Computed values

When Cd3InGa8 in P-4m2 is calculated with PBEsol (remark: doubtful: the cell and its end members may not have kept one structure), the formation energy referenced to the Fd-3m phases of InGa2 and CdGa2 is -0.470 meV/atom.

When CdInGa4 in I-4m2 is calculated with r2SCAN (remark: doubtful: the cell and its end members may not have kept one structure), the formation energy referenced to the Fd-3m phases of InGa2 and CdGa2 is -12.92 meV/atom.